DFT results

r2SCAN+U gives monoclinic MoCo₃LiO₅ (C2/c, #15) a magnetic moment per atom of 0.0 μB per atom.
DFT (PBEsol) gives cubic SnPbHf₆ (Pm3̄, #200) a magnetic moment per atom of 0.0 μB per atom.